DFT results

* Ca2RhPt3Al4 (P-4m2): DFT (r2SCAN) permittivity at 633 nm (ε1) -9.5, permittivity at 633 nm (ε2) 15
* Mn5Rh3 (Cmmm): DFT (r2SCAN) permittivity at 633 nm (ε1) 4.3, permittivity at 633 nm (ε2) 33
* Tc2N (P63/mmc): DFT (r2SCAN) permittivity at 633 nm (ε1) 15, permittivity at 633 nm (ε2) 26
* BaRhIrZn (R3m): DFT (r2SCAN) permittivity at 633 nm (ε1) 3.1, permittivity at 633 nm (ε2) 16
* Ba2PdCuAl6 (R-3m): DFT (r2SCAN) permittivity at 633 nm (ε1) 4.0, permittivity at 633 nm (ε2) 23
* Sc2Ni2Pd (P4/mbm): DFT (r2SCAN) permittivity at 633 nm (ε1) -7.6, permittivity at 633 nm (ε2) 22
* La2Ir4Sb3As (P-4m2): DFT (r2SCAN) permittivity at 633 nm (ε1) 4.4, permittivity at 633 nm (ε2) 17
* NaSbPo2 (C2/c): r²SCAN+rVV10 permittivity at 633 nm (ε1) 9.8, permittivity at 633 nm (ε2) 31